Calculated properties

Q: What does transition-state theory on rev-vdW-DF2//r2SCAN+rVV10 give for the reaction Ru(EtCp)2 → Ru(EtCp)* + EtCp* (Ru(EtCp)2 = bis(ethylcyclopentadienyl)ruthenium) at a full inhibitor layer of (dimethylamino)trimethylsilane (bound by SiMe3(NMe2) → SiC5H14N* + ½ H2; 0.9 per nm²) on adsorbate-free (010) face of NiSi (Miller indices referred to the Pnma cell with b shortest) (in-plane cell area 1.13 nm², pressure of the gas 10 Pa) (remark: not checked against measurements; from a constrained structure, not a true saddle; the slab has a lower form; with estimated vibrations)?
A: The E_a(from adsorbed state, 250 °C) in the Arrhenius rate law is 1.99 eV, the log10 of the rate constant from the adsorbed state in s⁻¹ at 250 °C is -6.2, the common logarithm of the rate coefficient for the reverse process (per second) at 250 °C is -8.0 and the log10 of the fraction of impinging molecules that react at 250 °C is -14.9.

Q: What does transition-state theory on HSE06-D3(BJ)//r2SCAN+rVV10 give for tetrakis(dimethylamido)hafnium adsorbed on a full inhibitor layer of (dimethylamino)dimethyl(3,3,3-trifluoropropyl)silane (bound by SiMe2(C2H4CF3)(NMe2) + H* → SiC5H10F3* + C2H7N; 1.7 per nm²), less one molecule per cell, on a-HfO2 with a surface OH coverage of 6.7 per nm² (1.19 nm² of surface per supercell) (remark: not checked against measurements; one patch of a glass that a learned potential made; with estimated vibrations)?
A: The Arrhenius activation energy of molecular desorption at 250 °C is 1.41 eV, the log10[k_des,mol (s⁻¹)] at 150 °C is 2.3, the log10[k_des,mol (s⁻¹)] at 250 °C is 5.5 and the log10[k_des,mol (s⁻¹)] at 350 °C is 7.7.

Q: What does transition-state theory on rev-vdW-DF2//r2SCAN+rVV10 give for Co(CO)3(NO) adsorbed on a full inhibitor layer of aniline (bound by aniline → C6H6N* + ½ H2; 4.5 per nm²) on clean TiN(100) (in-plane cell area 1.78 nm², pressure of the gas 10 Pa) (remark: not checked against measurements; with estimated vibrations)?
A: The log10(θ) at adsorption-desorption equilibrium for the intact molecule, 250 °C, reactions ignored is -11.3.

Q: What does rev-vdW-DF2//r2SCAN+rVV10 give for the reaction [C2H3O2]* + Ru(acac)2(CO)2 → [C2H3O2]Ru(acac)2(CO)* + CO (Ru(acac)2(CO)2 = bis(acetylacetonato)dicarbonylruthenium) at a full inhibitor layer of acetic acid (bound by AcOH + OH* → C2H3O2* + H2O; 0.7 per nm²) on methylated a-SiO2 (SiOCH model) with 2.8 Si-CH3 and 1.4 OH per nm² (1.45 nm² of surface per supercell) (remark: not checked against measurements; one patch of a glass that a learned potential made; the slab may have a lower form)?
A: The E_TS relative to the separated reactants is 2.05 eV, the reaction energy to the adsorbed products, relative to the separated reactants is 0.91 eV and the ΔE_rxn (separated reactants → separated products) is 1.10 eV.

Q: What does r2SCAN+rVV10 give for RuO4 adsorbed on clean (110) surface of copper (1.08 nm² of surface per supercell)?
A: The adsorption energy for molecular (undissociated) adsorption, negative if favourable is -4.95 eV.

Task: estimate the r2SCAN+rVV10 result for the reaction CH3O3S* → CH3O2S* + O* at a full inhibitor layer of methanesulfonic acid (bound by MeSO3H → CH3SO3* + ½ H2; 5.9 per nm²) on bare Mo(110) (1.54 nm² cell) (remark: this method missed its lab check on layers' densities and losses).
Answer: activation energy (E_act) 1.44 eV

Task: estimate the transition-state theory on HSE06-D3(BJ)//r2SCAN+rVV10 result for the reaction Co(CO)2(C5H4)* + H2 → Co(CO)(C5H4)(H2)* + CO (with the co-reactant's H-H bond parted) on Cu2O(100) with 5.6 bridging OH per nm² (a model of copper's native oxide), carrying the product of CoCp(CO)2 → C7H4CoO2* + H* (by C-H scission) (in-plane cell area 1.43 nm², pressure of the gas 10 Pa) (remark: not checked against measurements; the precursor's own reaction is doubtful; with estimated vibrations).
Answer: Arrhenius activation energy for product desorption into the gas phase at 250 °C 0.18 eV and log10 k_des (k_des in s⁻¹) for the gaseous product at 250 °C 12.4

Task: estimate the r2SCAN+rVV10 result for H2 adsorbed on a full inhibitor layer of N,N-dimethylaniline (bound by PhNMe2 → C8H10N* + ½ H2; 2.0 per nm²) on clean (110) surface of tungsten (1.48 nm² of surface per supercell) (remark: this method missed its lab check on layers' densities and losses).
Answer: adsorption energy for molecular (undissociated) adsorption, negative if favourable -0.07 eV